## tetragonal V₂N in No. 141, (110) surface plane, film thickness 5.6 Å
WC results
WF: 3.7 eV

## α-quartz SiO₂ in No. 154
HSE06@PBE results
calculated largest energy gap near the Fermi level: 7.700 eV
calculated occupied-unoccupied gap: 7.700 eV
measured: band gap 9.0 eV (quartz, approximate)

## rhombohedral ordered SnSe₀.₅Te₀.₅ in No. 166, (11-20) surface plane, film thickness 6.5 Å
GGA-PBE results
remark: doubtful: it includes the strain energy of another functional's geometry
surface energy σ: 0.4 J/m²

## tetragonal CuO in No. 131, (101) surface plane, film thickness 7.6 Å
GGA-PBEsol results
nearest-neighbor distance averaged over all atoms: 1.855 angstrom
z_max − z_min of the slab's atomic positions: 6.073 angstrom
minimum distance between any two atoms: 1.820 angstrom